Calculated properties

The (21̄1̄6) surface of zirconium oxide (Zr₄O) in R3̄, no. 148 was studied in GGA-PBEsol, where its electron work function equals 3.78 eV.
The (110) surface of NdGaSi in I41md was studied in r2SCAN+rVV10, where its electron work function equals 3.85 eV.
The (105) surface of LiMg₂Ag₂ intermetallic in I4/mmm, no. 139 was studied in r²SCAN, where its electron work function equals 3.76 eV.
Within r²SCAN, a Sc₄SiTe₃(101̄) slab in P2/c, no. 13 is found to have an electron work function of 3.53 eV.
The (100) surface of tungsten molybdenum silicide (W₂Mo₃Si₃) in Ibam, no. 72 was studied in r²SCAN, where its electron work function equals 4.35 eV.
Within r²SCAN, the (311) surface of NbRu₂Be intermetallic in Fm3̄m, no. 225 is found to have an electron work function of 3.71 eV.
Within r²SCAN, the (10-14) surface of Th2SbP in R-3m is found to have an electron work function of 3.13 eV.
The (211) surface of Ta₂WOs intermetallic in Fm3̄m, no. 225 was studied in r²SCAN, where its electron work function equals 4.12 eV.
Within r²SCAN, the (101) surface of Ho₂Ir₂Zn intermetallic in Immm, no. 71 is found to have an electron work function of 3.14 eV.
The (112) surface of iron cobalt silicide (Fe₈Co₂Si) in C2/m, no. 12 was studied in r²SCAN, where its electron work function equals 4.82 eV.
Within r²SCAN, the (011̄5) surface of Sm₂Rh₃Zn intermetallic in R3̄m, no. 166 is found to have an electron work function of 3.47 eV.
The (201) surface of FeRh₆In₃ intermetallic in P2₁/m, no. 11 was studied in r²SCAN, where its electron work function equals 4.32 eV.